When a C atom (in C5H15N2O3Sn; bonded to 3 H and O) of the adsorbed product of the step O-SnMe(NMe2)2* + O3 → O-Sn(NMe2)2(OOOMe)* (earlier: SnMe(NMe2)3 binds at O-H and loses NMe2 as HNMe2) on α-cristobalite SiO2(101) with 4.9 single silanols per nm² (coverage 0.61 per nm²) is calculated with r²SCAN+rVV10 (remark: the product may have lower forms), the bond length d(C-H) is 1.09 Å, the bond length d(C-O) is 1.43 Å and the height above the topmost non-hydrogen atom of the adsorbate-free surface is 1.1 Å.